Calculations on the (110) surface of MnRhTe (F-43m) (6.4 Å film) with PBEsol yield an electron work function of 4.4 eV.
With HSE06, we obtain for a monoclinic VMo₂(001) slab (C2/m, no. 12) (thickness t = 8.7 Å) a theoretical energy gap of 0.0 eV.
Calculations on a tetragonal V₈Cr(101) slab (I4/mmm, no. 139) (thickness t = 11.1 Å) with r2SCAN yield an electron work function of 3.8 eV.
With r2SCAN, we obtain for monoclinic FeIr₆Ga₅ (C2/m, no. 12) an a of 7.388 Å, a unit-cell parameter b of 12.83 Å and a cell length c of 4.273 Å.
Calculations on orthorhombic SrPdZn (Pnma, no. 62) with LDA yield an average DOS within approximately ±0.4 eV of the Fermi level of 0.406 states/eV per atom.
With SevenNet-0 (machine-learned potential), we obtain for a Nb_{Ce} center in cubic CeO₂ (sublattice concentration 1/8) a ΔE_sub of 2.5 eV.
With WC, we obtain for a monoclinic YPd₂Au₈(100) slab (C2/m, no. 12) (thickness t = 14.4 Å) an electron work function of 4.7 eV.
Calculations on a Hf_{Zr} center in monoclinic ZrTe₃ (P2₁/m, no. 11) (sublattice concentration 1/8) with rVV10 (remark: doubtful) yield an average DOS within approximately ±0.4 eV of the Fermi level of 0.338 states/eV per atom.
Calculations on a tetragonal Sc₅Rh₄Sn(110) slab (P4/mmm, no. 123) (thickness t = 4.4 Å) with PBEsol (remark: doubtful) yield an average DOS within approximately ±0.2 eV of the Fermi level of 0.690 states/eV per atom.
With HSE06, we obtain for a neutral Vac_{O} center (next to 1 Al, 2 Ga and 1 Mg) in orthorhombic ordered Mg₀.₅Zn₀.₅GaAlO₄ (Imm2, no. 44) (28-atom supercell) a mean radial shift ⟨Δr⟩ of the defect's first neighbours (negative if inward) of -0.054 Å and a largest displacement magnitude among host-lattice atoms of 0.123 Å.
Calculations on a hexagonal CaNi₂Ga(101̄0) slab (P6₃/mmc, no. 194) (thickness t = 10.6 Å) with r2SCAN yield an E_surf of 1.7 J m-2.
Calculations on an I_{S} center (site 2 of 2) in monoclinic Y₄CSeS₂ (P2/m, no. 10) (sublattice concentration 1/8) with r2SCAN yield a ΔE_sub of 2.2 eV.
With PET-OMat-S (machine-learned potential), we obtain for the (11-20) surface of InGa4AsSb4 (R3m) (8.6 Å film) an E_surf of 0.4 J m-2.
Calculations on a neutral Sbᵢ center in trigonal Ca₃Bi₂Sb (P3̄1m, no. 162) (36-atom supercell) with SOGGA yield a theoretical highest occupied to lowest unoccupied eigenvalue gap of 0.000 eV.
Calculations on HfZrSi2 (P4/mmm) with PBEsol yield a ΔHf of -0.7 eV per atom.
Calculations on hexagonal Ta₄GaGeC₂ (P6̄m2, no. 187) with r2SCAN yield an a of 3.187 Å, a cell length c of 12.89 Å, a ρ_calc of 13.04 g/cm^3, a mean nearest-neighbour distance of 2.327 Å and a minimum nearest-neighbour distance of 2.185 Å.